Calculated properties

At the r2SCAN level, interstitial N next to interstitial O in 4H-SiC (space group P63mc) (4H polytype, charge -1, Cs symmetry, local vibrational mode: the 4th highest of 5, mostly of atoms other than the defect's N and O) (remark: may lie within the host's longitudinal optical band) shows an isotope shift of the harmonic wavenumber (¹³C in place of ¹²C at a C 1.42 Å from the defect's N) of -29.1 cm-1.